DFT results

compound & system & functional & remark & result \\
\hline
reaction MoO2(acac)2* → MoO2(CH3C(O)CHC(CH2)O)(acac)* + H* on Mo(321) precovered with 5.4 Al per nm² & 1.67 nm² cell, acac: acetylacetonate & r²SCAN+rVV10//rev-vdW-DF2 & the same calculation in rev-vdW-DF2 missed its lab check on clean surfaces' barriers & forward activation barrier from the adsorbed reactant 0.17 eV; TS energy vs. gas-phase reactant -6.64 eV \\
reaction Rh(cod)(Cp)* → Rh(cyclo[CCH2CH2CHCHCH2CH2CH])(Cp)* + H* on Rh(211) precovered with 7.9 O per nm² & 1.78 nm² cell, cod: 1,5-cyclooctadiene & rev-vdW-DF2 & this method missed its lab check on clean surfaces' barriers; the surface itself rearranges; the layer rearranges into a higher form than its reference, and a lower one may exist; an adsorbate's ring lies on the surface, and has nearly left its metal; the barrier may be too high, as the path starts above the reactants' lowest state & forward activation barrier from the adsorbed reactant 0.93 eV \\
SiH3SiHSiH3–H bond-breaking step Si3H8* → SiH3SiHSiH3* + H* on Si-terminated NiSi2(111) with 7.8 CO nm⁻² preadsorbed & A = 1.15 nm² & rev-vdW-DF2 & this method missed its lab check on clean surfaces' barriers; the surface itself rearranges; the layer rearranges into a lower form than its reference; an adsorbed state may be short-lived; the layer has a lower arrangement that the search missed; counts from the reactant's rearranged layer; the top may be too high, as its layer is in a higher form than the reactant's; the layer is metastable & forward activation barrier from the adsorbed reactant 0.59 eV \\
reaction Al(Me-amd)Cl* → AlCl* + Me-amd* on Al/Cu-terminated η2-CuAl(001) (axes b < c < a) & Me-amd: N,N'-dimethylacetamidinate & optB88-vdW//rev-vdW-DF2 & the same calculation in rev-vdW-DF2 missed its lab check; the saddle has no imaginary mode on a rigid slab & forward activation barrier from the adsorbed reactant 1.00 eV \\